DFT results

| Crystal | Space group | System | Method | Remark | Result |
|---|---|---|---|---|---|
| hydrogen-terminated (100) surface of Si0.5Ge0.5 (2×1 reconstruction, one H per dimer atom) | - | reaction Si-H* + ZnEt2 → Si-ZnEt* + C2H6 (ligand exchange on a hydrogen-ended surface), in-plane supercell area 1.22 nm² | ωB97M-V//r²SCAN+rVV10 with a CCSD(T) cluster correction | not checked against measurements; one random arrangement of the alloy | ΔE_ads before reaction (negative if bound) -0.60 eV; reaction energy from separated reactants to separated products -1.05 eV; product-complex energy relative to the separated reactants (products adsorbed, not yet desorbed) -1.36 eV; energy required to desorb the gaseous product 0.31 eV |
| Mn on the Al sublattice at the metastable structure of the Σ5 (310)[001] symmetric tilt boundary in θ-CuAl2 | - | one Al atom replaced by solute per 0.91 nm² of GB, 0.4 Å from the boundary plane | r2SCAN | not checked against measurements | E_seg vs. substitutional solute in bulk CuAl2 (E_seg < 0: segregation favored) -0.17 eV |
| OH-terminated amorphous Al2O3 (7.2 OH nm⁻²) | - | acetic acid adsorbed, 1.11 nm² supercell, gas pressure 10 Pa | transition-state theory on r²SCAN+rVV10 | not checked against measurements; includes a surface proton's move; one patch of a glass that a learned potential made; the slab has a lower form | base-10 logarithm of the equilibrium fractional coverage of the intact adsorbate at 250 °C, without reactions -0.3 |
| β-Si3N4(0001) with a NH2 coverage of 6.0 nm⁻² and a NH coverage of 6.0 nm⁻² | - | etch step (*N)Si(OH)3 + H2O(g) → *NH + Si(OH)4(g) (H2O breaking the last Si-N back bond; once the site has reacted with 2 H2O), 1.50 nm² slab cell | rev-vdW-DF2//r²SCAN+rVV10 | not checked against measurements | adsorption energy of the reactant in the initial state, negative when bound -0.51 eV; reaction energy from the separated reactants to the separated products -0.08 eV; final-state energy before desorption, relative to the separated reactants -1.20 eV; E_des(product) 1.12 eV |
| amorphous SiO2 with 4.1 OH per nm² | - | tetraisopropoxohafnium adsorbed on a full inhibitor layer of bis(dimethylamino)dimethylsilane (bound by SiMe2(NMe2)2 + H* → SiC4H12N* + C2H7N; 2.1 per nm²), 1.45 nm² cell, gas at 10 Pa | transition-state theory on optB88-vdW//r²SCAN+rVV10 | not checked against measurements; one patch of a glass that a learned potential made; the slab has a lower form; with estimated vibrations | base-10 logarithm of the equilibrium fractional coverage of the intact adsorbate at 250 °C, without reactions -6.0 |
| gaseous [Y(iPr)3]2 | - | - | PBE0-D3(BJ) | - | dipole moment 1.33 D; HOMO energy, E_HOMO -5.12 eV; theoretical ε_LUMO − ε_HOMO 4.66 eV; zero point energy 1440.0 kJ/mol; standard molar entropy at 298 K 861 J/(mol K); harmonic ν̃ of the most intense IR band 2969 cm⁻¹ |
| clean Mo(110) | - | reaction [C6H17N2Si]* + Mo(MeCp)(CO)2(NO) → [C6H17N2Si]Mo(MeCp)(CO)(NO)* + CO (Mo(MeCp)(CO)2(NO) = dicarbonyl(methylcyclopentadienyl)(nitrosyl)molybdenum) at a full inhibitor layer of bis(dimethylamino)dimethylsilane (bound by SiMe2(NMe2)2 → SiC6H17N2* + ½ H2; 2.0 per nm²), 1.54 nm² supercell, gas pressure 10 Pa | transition-state theory on optB88-vdW//r²SCAN+rVV10 | not checked against measurements; an unconfirmed saddle; with estimated vibrations | lg(k/s⁻¹) for the reaction starting from the adsorbed state, 250 °C -11.8 |
| HfSiTe (hafnium silicon telluride) | P4/nmm, tetragonal | structure optimized with r2SCAN | r2SCAN | without dispersion, so weakly bound layers or chains may lie too far apart | Sharvin conductance per unit area through the (001) plane 0.0613 ×10¹⁵ S/m²; Sharvin conductance per unit area through the (100) plane 0.337 ×10¹⁵ S/m²; Sharvin conductance per unit area through the (110) plane 0.318 ×10¹⁵ S/m²; Sharvin conductance per unit area through the (101) plane 0.319 ×10¹⁵ S/m²; Sharvin conductance per unit area through the (111) plane 0.309 ×10¹⁵ S/m² |
| amorphous InGaZnO4 with a low mass density of 5.24 g cm⁻³ | - | O atom (neighbours Ga at 1.88 Å (which has 4 O), Ga at 1.92 Å (5 O), In at 2.11 Å (4 O); 3.41 Å from the defect) at an O vacancy (charge 0; the missing O was bonded to 2 In and 2 Zn; nearest metals In at 1.8 Å, In at 2.2 Å, Zn at 2.5 Å and Zn at 2.6 Å) | r²SCAN ΔSCF | not checked against measurements; a learned potential made the glass | EB(O 1s) − ⟨EB(O 1s, defect-free film)⟩ -0.16 eV |
| H_i near the Al2O3/GaN(0001) interface | - | depth 5.1 Å in GaN from interface 2 (N-polar (000-1) GaN/Al2O3), q = +1: bonded to 1 N, q = -1: bonded to 3 Ga | HSE06 | one site in one model; one charge is only metastable; this method missed its lab check; includes rebonding | trap energy ET − Ev in GaN band-edge reference, vertical transition 0 → +1 0.01 eV; E(q = +1, geometry of q = 0) − E(q = +1, relaxed geometry) 3.78 eV; offset ΔQ of the potential energy minima in the configuration coordinate diagram, +1/0 9.1 amu^½ Å |
| gas-phase dissociative electron attachment e⁻ + YHEt2 → YEt2⁻ (rearranged) + H | - | - | PBE0-D3(BJ)//ωB97X-D3(BJ) | not checked against measurements | 0 K thermochemical limit for the reaction 2.27 eV |
| the gas-phase ion-pair formation e⁻ + Se(NH2) → Se⁺ + NH2⁻ + e⁻ | - | - | B2GP-PLYP-D3(BJ)//ωB97X-D3(BJ) | not checked against measurements | 0 K thermochemical limit for the reaction 11.66 eV |
| gaseous Si(NMe2)3(OMe)⁺ | - | doublet, cation of: tris(dimethylamino)(methoxy)silane | ωB97X-D3(BJ) | - | smallest silicon–nitrogen internuclear separation (central atom to ligand) 1.674 angstrom; longest Si–N distance from the central atom to a ligand 1.773 angstrom; interatomic distance d(Si-O) 1.613 angstrom; smallest nitrogen–silicon–nitrogen angle 97 °; maximum bond angle θ(N-Si-N) 112 °; minimum bond angle θ(N–Si–O) 103 ° |
| Mo_3 on Si(100)-(2×1) fully terminated by Cl at one Cl per dimer atom | - | lowest energy found, reactions with the surface allowed | PBEsol | the same calculation in r2SCAN+rVV10 missed its lab check; an atom lies within the surface; includes the cost of raising sunken adatoms to the surface; it reacts with the surface, and a lower structure may well be missing | Eb = [n E_adatom/slab − E_cluster/slab − (n − 1) E_slab]/n 1.00 eV |
| gas-phase reaction InH2Et → InHEt + H | - | - | PBE0-D3(BJ) | not checked against measurements | bond dissociation enthalpy, ΔH_298 284.2 kJ/mol; reaction entropy change at 298 K, 1 bar 113 J/(mol K) |
| 4H-silicon carbide | - | interstitial Fe atom, 4H polytype, charge 0, spin 1, about C3v symmetry, nucleus: Si with 4 C at 1.85 to 2.05 Å and 1 Fe at 2.21 Å, 2.21 Å from the atom with the most spin, mean of 3 alike | HSE06 | the isotropic part lacks core polarization | weakest principal silicon-29 hyperfine coupling 10.2 MHz; intermediate-magnitude principal value of the ²⁹Si hyperfine tensor 15.0 MHz; ²⁹Si principal hyperfine coupling constant of largest magnitude 16.9 MHz |